Simulation summary

[r²SCAN+D3] amorphous Ge39Sb19S35.3Se6.7 (remark: a learned potential made the glass): formation energy per atom (ΔEf) = -0.093 eV atom⁻¹
[DFT-r2SCAN] Al0.55Si0.45O0.992N0.489 glass (remark: a learned potential made the glass): formation energy per atom (ΔEf) = -2.330 eV atom⁻¹
[DFT-r2SCAN] 54.4SiO2–43.1SrO–2.6La2O3 glass (mol%) (remark: a learned potential made the glass): formation energy per atom (ΔEf) = -3.173 eV atom⁻¹
[DFT-r2SCAN] amorphous Si44La37Ti10Al9 oxide (remark: a learned potential made the glass): formation energy per atom (ΔEf) = -3.292 eV atom⁻¹
[DFT-r2SCAN] Si0.86Y0.14O1.681N0.166 glass (remark: a learned potential made the glass): formation energy per atom (ΔEf) = -2.808 eV atom⁻¹
[r²SCAN+D3] As29Ga8Si5Se58 glass (remark: a learned potential made the glass): formation energy per atom (ΔEf) = -0.188 eV atom⁻¹
[DFT-r2SCAN] Si0.79Al0.21O1.069N0.551 glass (remark: a learned potential made the glass): formation energy per atom (ΔEf) = -2.210 eV atom⁻¹
[r²SCAN+D3] Ge29Ga8As7S31.9Te24.1 glass (remark: a learned potential made the glass): formation energy per atom (ΔEf) = -0.177 eV atom⁻¹
[r²SCAN+D3] amorphous Ge40Si19Te32.8S8.2 (remark: a learned potential made the glass): formation energy per atom (ΔEf) = 0.036 eV atom⁻¹
[DFT-r2SCAN] amorphous Si65Ta35 oxide (remark: a learned potential made the glass): formation energy per atom (ΔEf) = -2.921 eV atom⁻¹
[r²SCAN+D3] Ge23Sb18Te59 glass (remark: a learned potential made the glass): formation energy per atom (ΔEf) = 0.019 eV atom⁻¹
[DFT-r2SCAN] amorphous Si35Al23Sc23Y19 oxynitride with 7% N (remark: a learned potential made the glass): formation energy per atom (ΔEf) = -3.170 eV atom⁻¹